Computed values

When Br-doped wurtzite CdSe (P6₃mc) with Br on 2.78% of the Se sites (4.9×10²⁰ cm⁻³) (periodically arranged neutral impurities, cell dimensions from r2SCAN+rVV10 for the undoped crystal, no spin-orbit interaction) is calculated with HSE06 on r²SCAN geometries (remark: this method missed its lab check), the theoretical band gap change of the undoped host at the same electron concentration in a jellium background is -0.058 eV, the blue shift of the absorption edge of the undoped host at the same electron concentration in jellium is 1.222 eV, the optical effective mass m*_opt of the dopant-free host with as many extra electrons and a uniform neutralizing background is 0.312 m0 and the unscreened plasma energy Ep of the undoped host with an equal conduction-electron density on a uniform positive background is 1.47 eV.

We ran TASK on r²SCAN geometries on Be-substituted GaAlAs2 (P-4m2, 6.25% of Al atoms replaced, dopant density 6.8×10²⁰ cm⁻³) (ordered alloy, periodically repeated neutral dopants, lattice constants fixed at the undoped r2SCAN values, no SOC) (remark: the same calculation in HSE06 missed its lab check) and found that its theoretical ΔEg (undoped host, same hole density, jellium background) is 0.015 eV, its conductivity effective mass of the undoped host with an equal hole concentration in jellium is 0.481 m0 and its ħω_p (unscreened, undoped host with jellium background, equal hole density) is 1.40 eV.

When ZnTe (F-43m) with 6.25% of the Te atoms replaced by I (1.1×10²¹ cm⁻³) (periodically arranged neutral impurities, cell dimensions from r2SCAN+rVV10 for the undoped crystal, no spin-orbit interaction) is calculated with r2SCAN meta-GGA (remark: the same calculation in HSE06 missed its lab check), the theoretical band gap change of the undoped host at the same electron concentration in a jellium background is -0.015 eV.

When MgZnO2 (Pmc21) with In on 12.5% of the Mg sites (2.6×10²¹ cm⁻³) (ordered alloy, periodic array of neutral dopants, at the undoped r2SCAN lattice, no spin-orbit coupling) is calculated with LAK on r²SCAN geometries (remark: the same calculation in HSE06 missed its lab check), the theoretical band gap change of the undoped host at the same electron concentration in a jellium background is -0.029 eV, the blue shift of the absorption edge of the undoped host at the same electron concentration in jellium is 1.556 eV, the optical effective mass m*_opt of the dopant-free host with as many extra electrons and a uniform neutralizing background is 0.595 m0 and the unscreened plasma energy Ep of the undoped host with an equal conduction-electron density on a uniform positive background is 2.48 eV.

We ran r2SCAN meta-GGA on ZnO (P63mc) with Bi on 1.39% of the Zn sites (5.9×10²⁰ cm⁻³) (periodic array of neutral dopants, at the undoped r2SCAN lattice, no spin-orbit coupling) (remark: the same calculation in HSE06 missed its lab check) and found that its theoretical band gap change of the undoped host at the same electron concentration in a jellium background is -0.012 eV, its blue shift of the absorption edge of the undoped host at the same electron concentration in jellium is 0.947 eV, its optical effective mass m*_opt of the dopant-free host with as many extra electrons and a uniform neutralizing background is 0.395 m0 and its unscreened plasma energy Ep of the undoped host with an equal conduction-electron density on a uniform positive background is 1.43 eV.

We ran r2SCAN meta-GGA on Ge (Fd-3m) with Mg on 1.56% of the Ge sites (6.8×10²⁰ cm⁻³) (periodic array of neutral dopants, at the undoped r2SCAN lattice, no spin-orbit coupling, conduction band edge taken at L) (remark: the same calculation in HSE06 missed its lab check; the band edge that is followed isn't the host's outermost in this method) and found that its theoretical ΔEg (undoped host, same hole density, jellium background) is 0.015 eV.

We ran LAK on r²SCAN geometries on MgZnO2 in space group Pmc2₁ with 3.12% Al substitution on the Mg sublattice, 6.6×10²⁰ cm⁻³ (ordered alloy, periodically repeated neutral dopants, lattice constants fixed at the undoped r2SCAN values, no SOC) (remark: the same calculation in HSE06 missed its lab check) and found that its theoretical band gap change of the undoped host at the same electron concentration in a jellium background is -0.004 eV, its blue shift of the absorption edge of the undoped host at the same electron concentration in jellium is 0.742 eV, its optical effective mass m*_opt of the dopant-free host with as many extra electrons and a uniform neutralizing background is 0.440 m0 and its unscreened plasma energy Ep of the undoped host with an equal conduction-electron density on a uniform positive background is 1.44 eV.

When Sb-doped MgZnO2 (Pmc2₁), 6.25% Sb_Mg, 1.3×10²¹ cm⁻³ (ordered alloy host, neutral dopants in a periodic supercell, lattice fixed at undoped r2SCAN values, Cs site, without spin-orbit coupling) is calculated with HSE06 on r²SCAN geometries (remark: this method missed its lab check; another form is close in energy, and other methods may prefer it), the theoretical band gap change of the undoped host at the same electron concentration in a jellium background is -0.164 eV, the blue shift of the absorption edge of the undoped host at the same electron concentration in jellium is 0.994 eV, the optical effective mass m*_opt of the dopant-free host with as many extra electrons and a uniform neutralizing background is 0.473 m0 and the unscreened plasma energy Ep of the undoped host with an equal conduction-electron density on a uniform positive background is 1.96 eV.